First-principles data

Q: What does HSE06 give for Cr on Ga's site in β-Ga2O3 (C2/m) (charge +2, spin 1/2, on the Ga site with 4 O at a mean 1.84 Å, about Cs symmetry, nucleus: O with 1 Cr at 1.67 Å and 2 Ga at 2.14 to 2.15 Å, 1.67 Å from the atom with the most spin)?
A: The isotropic hyperfine interaction with the oxygen-17 nucleus is -1.82 MHz, the ¹⁷O dipolar hyperfine coupling T (A∥ = a_iso + 2T) is -10.5 MHz, the ¹⁷O quadrupole coupling constant is 4.14 MHz, the EFG asymmetry parameter η is 0.45, the spin density integrated over the atom's Voronoi cell is 0.001 electrons and the N_p↑ − N_p↓ in the atom's PAW sphere is -0.007 electrons.

Task: estimate the HSE06 result for an iron atom occupying a titanium lattice site in rutile titanium dioxide (charge +1, spin 3/2, about C2v symmetry, nucleus: O with 3 Ti at 1.88 to 2.20 Å, 4.34 Å from the atom with the most spin) (remark: this charge is never the stable one; the ground state is unsure).
Answer: isotropic hyperfine interaction with the oxygen-17 nucleus 0.45 MHz, ¹⁷O dipolar hyperfine coupling T (A∥ = a_iso + 2T) 0.47 MHz, ¹⁷O quadrupole coupling constant -2.31 MHz, EFG asymmetry parameter η 0.55, spin density integrated over the atom's Voronoi cell -0.008 electrons and N_p↑ − N_p↓ in the atom's PAW sphere -0.007 electrons